First-principles data

We ran r2SCAN on IrCo2Y2B6 [#65] (remark: metallic, and in good metals electrons carry most of the heat) and found that its K/G is 1.47, its compressional wave velocity is 7.32 km s⁻¹, its transverse elastic wave velocity v_t is 4.37 km s⁻¹, its v_m is 4.84 km s⁻¹, its Debye temperature T_D is 652 K and its κ_min is 1.8 W/(m·K).
When CaCr2O(PO4)2 [Pnma] is calculated with r2SCAN+U, the b-axis hole effective mass is 3.7 mₑ.
When AlCuPdCa [#160] is calculated with r2SCAN, the spectral extent of optical hyperbolicity is 0.00 eV and the absorptive part ε_2 of the interband dielectric function averaged from 800 to 2500 nm is 12.
When AlMg3Ba [#11] is calculated with r2SCAN, the elastic stiffness constant C11 is 56.0 GPa, the elastic stiffness constant C12 is 12.6 GPa, the elastic stiffness constant C13 is 13.4 GPa, the elastic stiffness constant C22 is 59.3 GPa, the elastic stiffness constant C23 is 22.4 GPa and the elastic stiffness constant C33 is 45.2 GPa.
When Zn2CdSe3 [#9] is calculated with r2SCAN+rVV10 shifted to the HSE06 gap, the refractive index at 589 nm at 5° to the c axis is 2.77, the b-axis refractive index at 589 nm is 2.78 and the refractive index at 589 nm nearly parallel to a* is 2.79.
When Ga2Pt2Sc [#11] is calculated with r2SCAN, the computed electronic band gap is 0.00 eV.
We ran r2SCAN on AlLa2Ge2 [#15] and found that its shear modulus is 43.7 GPa, its Young modulus is 109 GPa, its negative ratio of transverse to axial strain is 0.24, its density is 6.08 g/cm³, its bulk modulus under hydrostatic loading is 70.0 GPa and its universal elastic anisotropy index is 0.15.
When IrCoV6 [#200] is calculated with r2SCAN, the Co spin moment magnitude (with SOC) is 0.75 μB.
We ran r2SCAN on GaCu2Sr2 [#71] and found that its volume per atom is 24.2 Å3/atom.
We ran r2SCAN on Ga3BaGe [#107] and found that its elastic stiffness constant C11 is 81.3 GPa, its elastic stiffness constant C12 is 52.8 GPa, its elastic stiffness constant C13 is 30.4 GPa, its elastic stiffness constant C33 is 97.5 GPa, its elastic stiffness constant C44 is 45.8 GPa and its elastic stiffness constant C66 is 37.5 GPa.
We ran r2SCAN on EuGa2Si2O8 [P-3] and found that its saturation magnetization is 0.44 T and its spin polarization at E_F is 87 %.
When AuCl [#138] is calculated with r2SCAN+rVV10 shifted to the HSE06 gap, the n(0) is 2.30, the high-frequency relative permittivity is 5.27, the real refractive index (589 nm) is 2.41, the Δn (long-wavelength limit) is 0.162, the birefringence (λ = 589 nm) is 0.225 and the Abbe number (ν_d) is 14.